r2SCAN+rVV10 run on amorphous SiO₂ surface with 1.4 free OH/nm², etch step (*O)2Si(OH)2 + H2O(g) + H2O(g) → (*O)Si(OH)3 + *OH + H2O(g) (H2O breaking the Si-O back bond, with a second H2O as the proton's relay; once the site has reacted with 1 H2O), at the silicon atom originally bound to oxygen at 1.61, 1.63, 1.63 and 1.64 Å, with the 1.61 Å bond being cleaved, 1.45 nm² slab model (remark: not checked against measurements; one patch of a glass that a learned potential made; one site of one small amorphous model; the surface is metastable, as it has a lower form) finished: co-adsorption energy of the two reactant molecules (negative if bound) = -2.32 eV, reaction energy from separated reactants to separated products = -0.48 eV, E(separated products) − E(separated reactants) at the best site found = -0.71 eV, energy of reaction from infinitely separated reactants to surface-bound products prior to desorption = -0.93 eV